Crystal & System & Theory & Remark & Shortest edge of the pseudocubic cell [Å] & Middle edge of the pseudocubic cell [Å] & Longest edge of the pseudocubic cell [Å] \\
\hline
monoclinic (P21/c) HfO2 & clamped to the polar phase's (011) plane at 0% biaxial strain, in its own lowest orientation & r2SCAN meta-GGA & not checked against measurements & 5.092 & 5.247 & 5.402 \\